- isolated system of one neutral fluorine atom and one neutral lutetium atom, lowest unrestricted SCF solution located: scalar-relativistic r2SCAN expectation value of S² (0.2 Å apart) 0.00, expectation value of S² (0.25 Å apart) 0.00, expectation value of S² (0.3 Å apart) 0.00, expectation value of S² (0.35 Å apart) 0.00, expectation value of S² (0.4 Å apart) 2.00, expectation value of S² (0.45 Å apart) 1.01